1. NbMo3B4 (Amm2), (211) surface: the study of adsorption in BEEF-vdW (on RPBE's structures) spread of the adsorption energy of H over BEEF-vdW's ensemble 0.08 eV, spread of the adsorption energy of CO over BEEF-vdW's ensemble 0.10 eV, spread of the adsorption energy of H less that of CO over BEEF-vdW's ensemble 0.10 eV
2. orthorhombic CuYSi2 (Cmcm): r2SCAN volume 16.8 Å³ per atom
3. wurtzite GaAs (P6_3mc), (10-10) slab: r2SCAN ionization potential 5.09 eV [measured: GaAs (F-43m): ionisation energy 5.47 eV (vacuum-cleaved surface)]
4. tetragonal BiAl2P (I-42d), O interstitial defect (O_i): r²SCAN+rVV10, against HSE06's band edges defect's acceptor level, above the valence-band top 0.70 eV, defect's deepest level, from the nearer band edge 0.71 eV
5. orthorhombic Sn2TcLa5 (Ibam), no spin: r²SCAN+rVV10 volume 31.0 Å³ per atom
6. triclinic Au7LuBa4F32 (P1): r2SCAN density 6.17 g/cm³, energy above competing phases 34 meV/atom, cohesive energy 3.82 eV/atom
7. orthorhombic InZnAgTe3 (C222_1), (1 0 1) slab: r²SCAN+rVV10 surface energy 0.40 J/m²
8. Os4BaSb12 skutterudite: r2SCAN formation energy -0.23 eV per atom
9. orthorhombic Nb3C (Pmmn), (1 1 0) slab: r2SCAN surface energy 2.76 J/m²
10. orthorhombic B2Te3 (Imm2): r²SCAN+rVV10 volume 22.4 Å³ per atom
11. monoclinic CaTe2O5 (P2_1/c): HSE06 computed least direct gap 4.82 eV
12. monoclinic LiNO2·H2O (P2_1/c), (1 0 0) slab: band alignment in G0W0 (on r²SCAN's bands) ionisation energy by G0W0 8.92 eV, electron affinity by G0W0 at the most stable face 1.45 eV
13. monoclinic Rb6Si2O7 (P2_1/c), neutral vacancy on the O sublattice (V_O): r2SCAN change of the net moment by a vacancy 0.00 μB
14. orthorhombic RuMgP (Pnma), ion: Mg, by: vacancy, directions: 1: a learned potential (on structures that it relaxed and DFT didn't) migration barrier for Mg by vacancies along the easiest path, by a learned potential 0.77 eV
15. monoclinic Ga2Te3 (Cc), substitutional Zn on the Ga site (Zn_Ga): a hydrogen-like model (on r²SCAN+rVV10's band mass) (remark: a hydrogen-like estimate) defect's acceptor level, above the valence-band top 0.03 eV, defect's deepest level, from the nearer band edge 0.03 eV
16. hexagonal Cr2Ti3Ge3 (P6_3/mcm): r2SCAN net magnetic moment 0.00 μB per atom